Simulation summary

wurtzite BP, (101̄0) facet, 8.3 Å film
functional: GGA-PBE
electron affinity (EA): 4.47 eV

CdCl₂, two-dimensional structure
functional: WC
electron affinity (EA): 3.87 eV

InI (Cmcm), (001) facet, 9.3 Å film
functional: GGA-PBE
electron affinity (EA): 3.42 eV

SiSn (Pmm2), (100) surface, 14.7 Å film, hydrogen-capped
functional: GGA-PBEsol
electron affinity (EA): 3.68 eV

ZrHfO₄ (Cmmm), (100) facet, 10.3 Å film
functional: HSE
electron affinity (EA): 3.87 eV

HfO₂, film with its surfaces parallel to the (101) planes, about 9 Å thick, with Se for the outermost O
functional: GGA-PBEsol
electron affinity (EA): 4.52 eV

ZrSiO₄ (I4̄m2), (100) facet, 5.6 Å film
functional: GGA-PBEsol
electron affinity (EA): 2.68 eV

1T-PtSe₂, two-dimensional structure, 2 layers
functional: r²SCAN
electron affinity (EA): 4.69 eV

WSSe, neutral vacancy on the Se sublattice (VSe) in a sheet, 36-atom cell
functional: GGA-PBE
remark: doubtful
electron affinity (EA): 3.91 eV

MoWTe₄ (Pmma), two-dimensional structure, 1 layer
functional: PBE0@PBE
electron affinity (EA): 3.00 eV

Ga₅In₃Se₈ (Cm), two-dimensional structure, 1 layer
functional: PBE0@PBE
electron affinity (EA): 3.43 eV

scheelite-type ReAgO₄, (001) facet, 5.8 Å film
functional: PBE0@PBE
electron affinity (EA): 4.35 eV

W4Se7S (R3m), sheet, 2 layers
functional: r2SCAN+D3(BJ)
remark: doubtful
electron affinity (EA): 3.61 eV

α-cristobalite SiO2 (P41212), (100) surface, 12.7 Å film
functional: GGA-PBE
electron affinity (EA): 4.53 eV
lab value: SiO2 (amorphous): electron affinity = 0.9 eV (300 K, approximate)

SiAs, two-dimensional structure
functional: LDA
electron affinity (EA): 3.75 eV

skippenite (Bi₂Se₂Te) (R3̄m), two-dimensional structure, 1 layer
functional: HSE06@PBE
electron affinity (EA): 4.49 eV

InSb₃Se₂Te₄ (Pm), two-dimensional structure, 1 layer
functional: PBE+D3(BJ)
remark: doubtful
electron affinity (EA): 4.44 eV

InGa2N3 (Imm2), (010) surface, 15.0 Å film
functional: rev-vdW-DF2
electron affinity (EA): 5.36 eV

Sn₂SeS₃ (P3̄m1), two-dimensional structure, 3 layers
functional: LDA
electron affinity (EA): 5.56 eV

SnSiO₄ (Cmmm), (010) facet, 9.7 Å film
functional: LAK
electron affinity (EA): 5.14 eV

Sn₂SSe₃ (Pc), two-dimensional structure, 1 layer
functional: rev-vdW-DF2
remark: doubtful
electron affinity (EA): 5.40 eV

α-AlLiO₂, (112̄0) facet, 7.1 Å film
functional: r²SCAN
electron affinity (EA): 2.06 eV

TiZrO₄ (Pmn2₁), (100) facet, 3.9 Å film
functional: GGA-PBEsol
electron affinity (EA): 3.37 eV

Nb2AsP (Imm2), (010) surface, 3.4 Å film
functional: GGA-PBEsol
electron affinity (EA): 4.86 eV